| formula | case | theory | remark | ΔE_B(N 1s) w.r.t. perfect bulk (initial-state approx., 1 atom, 1.2 Å from defect center) [eV] | ΔE_B(N 1s) w.r.t. perfect bulk (initial-state approx., 1 atom, 2.1 Å from defect center) [eV] | initial-state N 1s core-level binding-energy shift relative to the perfect crystal, averaged over 2 atoms 2.6 Å from the defect center [eV] | initial-state N 1s core-level binding-energy shift relative to the perfect crystal, averaged over 2 atoms 3.1 Å from the defect center [eV] | ΔE_B(N 1s) w.r.t. perfect bulk (initial-state approx., 1 atom, 3.4 Å from defect center) [eV] |
|---|---|---|---|---|---|---|---|---|
| gallium mononitride | complex of Ge on the Ga site and Li on the Ga site, charge state -1 | r²SCAN | such values missed their lab check | -0.79 | 0.12 | -1.48 | 0.25 | -1.49 |